First-principles data

Formula; Case; Method; Remark; Result
a-Ga2O3; "O atom (of a hydroxyl; neighbours Ga at 1.91 Å (which has 3 O), Ga at 2.00 Å (5 O); H at 0.963 Å; 0.96 Å from the defect) at interstitial H (charge -1; as a hydroxyl; nearest metals Ga at 2.5 Å, Ga at 2.6 Å, Ga at 3.1 Å, Ga at 3.1 Å and Ga at 3.2 Å)"; LAK on r2SCAN geometries; "such values missed their lab check; a learned potential made the glass; metals trap two of the electrons; includes a lasting rearrangement of the glass"; "¹⁷O NMR quadrupolar coupling parameter C_Q -7.26 MHz; asymmetry η_Q of the quadrupole coupling tensor 0.36"
a-InZnO (In:Zn = 1:1); "O atom (bonded to 2 In and 2 Zn; 3.26 Å from the defect) at an O vacancy (charge +2; the missing O was bonded to 2 In and 2 Zn; nearest metals Zn at 2.1 Å, Zn at 2.2 Å, In at 2.3 Å, In at 2.8 Å and In at 3.3 Å)"; HSE06 on r2SCAN geometries; "such values missed their lab check; a learned potential made the glass"; ¹⁷O NMR quadrupolar coupling parameter C_Q -3.02 MHz
amorphous In-Ga-Zn oxide (In:Ga:Zn = 2:3:1); "O atom (bonded to 2 In and 1 Ga; 3.17 Å from the defect) at interstitial H (charge -1; as H on metal; nearest metals Ga at 1.9 Å, Ga at 2.0 Å, In at 2.0 Å, Zn at 2.6 Å and In at 3.3 Å)"; HSE06 on r2SCAN geometries; "such values missed their lab check; a learned potential made the glass; usually not the lowest form at this charge"; ¹⁷O NMR quadrupolar coupling parameter C_Q 5.55 MHz
a-InGaO (In:Ga = 1:5); O atom (bonded to 1 In and 2 Ga at 1.86 to 2.07 Å), defect-free quenched configuration #8; r2SCAN; "such values missed their lab check; a learned potential made the glass"; "¹⁷O NMR quadrupolar coupling parameter C_Q 5.03 MHz; asymmetry η_Q of the quadrupole coupling tensor 0.37"
a-InZnO (In:Zn = 2:1); O atom (bonded to 2 In and 2 Zn at 2.00 to 2.23 Å), defect-free quenched configuration #3; HSE06 on r2SCAN geometries; "such values missed their lab check; a learned potential made the glass; the sign means little, as η is near 1"; ¹⁷O NMR quadrupolar coupling parameter C_Q -1.29 MHz
amorphous In-Ga-Zn-O (In:Ga:Zn = 1:2:1); "O atom (bonded to 2 In, 1 Ga and 1 Zn; 3.14 Å from the defect) at an O vacancy (charge +2; the missing O was bonded to 2 Ga and 1 Zn; nearest metals Zn at 2.1 Å, Ga at 2.3 Å, Ga at 2.9 Å, Ga at 3.0 Å and Zn at 3.7 Å)"; HSE06 on r2SCAN geometries; "such values missed their lab check; a learned potential made the glass"; ¹⁷O NMR quadrupolar coupling parameter C_Q 2.34 MHz
amorphous In-Ga-Zn-O (In:Ga:Zn = 2:1:3); "O atom (bonded to 2 In, 1 Ga and 1 Zn; 2.85 Å from the defect) at an O vacancy with two H 3.6 and 3.9 Å away (charge +2; as one H on metal and a hydroxyl; the missing O was bonded to 1 In and 3 Zn; the metals nearest to the vacant site are Zn at 1.7 Å, Zn at 2.2 Å, Zn at 2.2 Å, In at 2.5 Å and Zn at 3.0 Å)"; LAK on r2SCAN geometries; "such values missed their lab check; a learned potential made the glass"; ¹⁷O NMR quadrupolar coupling parameter C_Q 1.29 MHz
amorphous In-Ga-Zn-O (In:Ga:Zn = 1:3:6); "O atom (bonded to 1 In, 1 Ga and 1 Zn; 3.20 Å from the defect) at interstitial H (charge +1; as a hydroxyl; nearest metals Ga at 2.5 Å, Zn at 2.6 Å, In at 3.0 Å, Zn at 3.0 Å and Zn at 3.1 Å)"; r2SCAN; "such values missed their lab check; a learned potential made the glass"; "¹⁷O NMR quadrupolar coupling parameter C_Q 5.54 MHz; asymmetry η_Q of the quadrupole coupling tensor 0.35"
amorphous In-Ga-Zn oxide (In:Ga:Zn = 3:2:1); "O atom (bonded to 2 In and 1 Ga; 3.27 Å from the defect) at an O vacancy (charge 0; the missing O was bonded to 2 In, 1 Ga and 1 Zn; nearest metals Zn at 1.5 Å, Ga at 1.7 Å, In at 2.2 Å, In at 2.7 Å and In at 3.2 Å)"; HSE06 on r2SCAN geometries; "such values missed their lab check; a learned potential made the glass"; ¹⁷O NMR quadrupolar coupling parameter C_Q 4.05 MHz
a-GaZnO (Ga:Zn = 1:1); "O atom (bonded to 2 Ga and 1 Zn; 3.10 Å from the defect) (the lower in coupling of 2 such) at an O vacancy (charge 0; the missing O was bonded to 1 Ga and 3 Zn; nearest metals Zn at 1.4 Å, Zn at 1.8 Å, Zn at 2.1 Å, Ga at 2.2 Å and Ga at 3.5 Å)"; HSE06 on r2SCAN geometries; "such values missed their lab check; a learned potential made the glass; the sign means little, as η is near 1"; ¹⁷O NMR quadrupolar coupling parameter C_Q 5.45 MHz
a-InGaO (In:Ga = 2:1); "O atom (bonded to 3 In and 1 Ga; 3.41 Å from the defect) at an O vacancy (charge +2; the missing O was bonded to 4 In; nearest metals In at 2.3 Å, In at 2.3 Å, In at 2.5 Å, In at 2.7 Å and Ga at 3.8 Å)"; r2SCAN; "such values missed their lab check; a learned potential made the glass"; "¹⁷O NMR quadrupolar coupling parameter C_Q -1.58 MHz; asymmetry η_Q of the quadrupole coupling tensor 0.59"
amorphous In-Ga oxide (In:Ga = 3:1); "O atom (bonded to 3 In; 3.23 Å from the defect) at interstitial H (charge -1; as H on metal; nearest metals In at 1.8 Å, In at 1.9 Å, In at 3.0 Å, In at 3.1 Å and In at 3.1 Å)"; LAK on r2SCAN geometries; "such values missed their lab check; a learned potential made the glass; usually not the lowest form at this charge"; ¹⁷O NMR quadrupolar coupling parameter C_Q 4.88 MHz
amorphous In-Ga-Zn-O (In:Ga:Zn = 1:1:2); "O atom (neighbours Ga at 1.97 Å (which has 4 O), Ga at 1.98 Å (4 O), Zn at 1.99 Å (4 O), In at 2.31 Å (5 O); 1.99 Å from the defect) at an O vacancy (charge +2; the missing O was bonded to 1 Ga and 3 Zn; nearest metals Zn at 1.7 Å, Zn at 2.4 Å, Ga at 2.4 Å, Zn at 3.0 Å and Ga at 3.3 Å)"; LAK on r2SCAN geometries; "such values missed their lab check; a learned potential made the glass; includes a lasting rearrangement of the glass"; "¹⁷O NMR quadrupolar coupling parameter C_Q -1.99 MHz; asymmetry η_Q of the quadrupole coupling tensor 0.06"
amorphous In-Ga-Zn-O (In:Ga:Zn = 1:4:1); O atom (bonded to 1 In and 2 Ga at 1.83 to 2.16 Å), defect-free quenched configuration #7; r2SCAN; "such values missed their lab check; a learned potential made the glass"; "¹⁷O NMR quadrupolar coupling parameter C_Q 4.73 MHz; asymmetry η_Q of the quadrupole coupling tensor 0.26"
amorphous In-Ga-Zn-O (In:Ga:Zn = 5:1:6); "O atom (bonded to 1 In and 3 Zn; 2.53 Å from the defect) at an O vacancy (charge +2; the missing O was bonded to 2 In and 2 Zn; nearest metals Zn at 2.1 Å, In at 2.2 Å, In at 2.3 Å, Zn at 2.4 Å and Zn at 3.2 Å)"; LAK on r2SCAN geometries; "such values missed their lab check; a learned potential made the glass"; ¹⁷O NMR quadrupolar coupling parameter C_Q 2.01 MHz
a-InGaO (In:Ga = 1:2); "O atom (bonded to 3 Ga; 3.97 Å from the defect) at interstitial H (charge +1; as a hydroxyl; nearest metals Ga at 2.4 Å, Ga at 2.4 Å, Ga at 3.0 Å, Ga at 3.1 Å and In at 3.4 Å)"; LAK on r2SCAN geometries; "such values missed their lab check; a learned potential made the glass"; ¹⁷O NMR quadrupolar coupling parameter C_Q 4.92 MHz
a-InZnO (In:Zn = 1:2); O atom (bonded to 4 In at 2.22 to 2.47 Å), defect-free quenched configuration #7; HSE06 on r2SCAN geometries; "such values missed their lab check; a learned potential made the glass"; ¹⁷O NMR quadrupolar coupling parameter C_Q -1.96 MHz
a-GaZnO (Ga:Zn = 1:2); "O atom (bonded to 1 Ga and 3 Zn; 3.49 Å from the defect) at interstitial H (charge +1; as a hydroxyl; nearest metals Zn at 2.4 Å, Zn at 2.5 Å, Zn at 2.6 Å, Zn at 3.2 Å and Zn at 3.2 Å)"; LAK on r2SCAN geometries; "such values missed their lab check; a learned potential made the glass"; ¹⁷O NMR quadrupolar coupling parameter C_Q 2.90 MHz
a-InGaZnO4 obtained at a quenching rate of 3 K ps⁻¹; "O atom (bonded to 1 In, 1 Ga and 1 Zn; 3.05 Å from the defect) at an O vacancy with one H 2.4 Å away (charge -1; as H on metal; the missing O was bonded to 2 Ga and 1 Zn; the metals nearest to the vacant site are Zn at 1.4 Å, Ga at 1.4 Å, Ga at 2.0 Å, Zn at 3.4 Å and Zn at 3.7 Å)"; LAK on r2SCAN geometries; "such values missed their lab check; a learned potential made the glass; it may ionize in a larger cell; metals trap two of the electrons, and in HSE06 such forms are almost never as stable as charge +1"; ¹⁷O NMR quadrupolar coupling parameter C_Q 3.08 MHz
a-InZnO (In:Zn = 5:1); O atom (bonded to 4 In at 2.09 to 2.34 Å), defect-free quenched configuration #3; r2SCAN; "such values missed their lab check; a learned potential made the glass"; "¹⁷O NMR quadrupolar coupling parameter C_Q 2.59 MHz; asymmetry η_Q of the quadrupole coupling tensor 0.54"
a-GaZnO (Ga:Zn = 2:1); "O atom (bonded to 2 Ga and 1 Zn; 3.99 Å from the defect) at interstitial H (charge +1; as a hydroxyl; nearest metals Ga at 2.3 Å, Zn at 2.6 Å, Zn at 2.6 Å, Ga at 3.0 Å and Zn at 3.3 Å)"; LAK on r2SCAN geometries; "such values missed their lab check; a learned potential made the glass"; ¹⁷O NMR quadrupolar coupling parameter C_Q 2.37 MHz
amorphous Ga-Zn oxide (Ga:Zn = 5:1); "O atom (bonded to 2 Ga and 1 Zn; 2.24 Å from the defect) at interstitial H (charge +1; as a hydroxyl; nearest metals Ga at 2.3 Å, Zn at 2.3 Å, Ga at 2.6 Å, Ga at 2.7 Å and Ga at 2.8 Å)"; LAK on r2SCAN geometries; "such values missed their lab check; a learned potential made the glass; includes a lasting rearrangement of the glass"; ¹⁷O NMR quadrupolar coupling parameter C_Q 4.31 MHz
amorphous Ga-Zn oxide (Ga:Zn = 1:5); "O atom (bonded to 3 Zn; 2.68 Å from the defect) at interstitial H (charge -1; as H on metal; nearest metals Zn at 1.7 Å, Ga at 1.8 Å, Zn at 2.2 Å, Zn at 3.0 Å and Zn at 3.1 Å)"; HSE06 on r2SCAN geometries; "such values missed their lab check; a learned potential made the glass; usually not the lowest form at this charge"; ¹⁷O NMR quadrupolar coupling parameter C_Q 5.90 MHz
amorphous In-Ga-Zn-O (In:Ga:Zn = 1:3:2); O atom (bonded to 1 In, 1 Ga and 1 Zn at 1.86 to 2.08 Å), defect-free quenched configuration #6; r2SCAN; "such values missed their lab check; a learned potential made the glass"; "¹⁷O NMR quadrupolar coupling parameter C_Q 6.60 MHz; asymmetry η_Q of the quadrupole coupling tensor 0.28"
amorphous In-Ga-Zn-O (In:Ga:Zn = 2:1:1); "O atom (bonded to 2 In and 1 Ga; 3.85 Å from the defect) at an O vacancy with one H 3.7 Å away (charge -1; as H on metal; the missing O was bonded to 1 In, 1 Ga and 1 Zn; the metals nearest to the vacant site are In at 2.2 Å, In at 2.6 Å, Ga at 3.3 Å, Zn at 3.6 Å and Ga at 3.8 Å)"; LAK on r2SCAN geometries; "such values missed their lab check; a learned potential made the glass; it may ionize in a larger cell; metals trap two of the electrons, and in HSE06 such forms are almost never as stable as charge +1; includes a lasting rearrangement of the glass"; ¹⁷O NMR quadrupolar coupling parameter C_Q 4.54 MHz
a-In2O3; "O atom (bonded to 3 In; 2.86 Å from the defect) at an O vacancy holding one H (charge -1; as H on metal; the missing O was bonded to 3 In; nearest metals In at 1.7 Å, In at 1.9 Å, In at 2.2 Å, In at 3.3 Å and In at 3.7 Å)"; r2SCAN; "such values missed their lab check; a learned potential made the glass; the structure isn't a minimum in HSE06; it may ionize in a larger cell; metals trap two of the electrons, and in HSE06 such forms are almost never as stable as charge +1"; "¹⁷O NMR quadrupolar coupling parameter C_Q 5.66 MHz; asymmetry η_Q of the quadrupole coupling tensor 0.56"